| formula | space group | system | functional | remark | segregation energy per N atom from the bulk to the relaxed fracture surface (negative for an embrittler) [eV] | relative change in relaxed W_sep vs. the pure crystal [%] | relaxed W_sep (total for the two surfaces) [J/m^2] |
|---|---|---|---|---|---|---|---|
| molybdenum disilicide | I4/mmm | cleavage through a sheet of N on Si sites in the (001) plane, C11b structure, 2.44 N per nm² or 1 per 4 primitive cells of the plane, charge-neutral cell, cleaved between atomic planes 1.33 Å apart, Si-terminated on both sides | RPBE on rescaled r²SCAN geometries | not checked against measurements | -2.45 | -21.6 | 3.41 |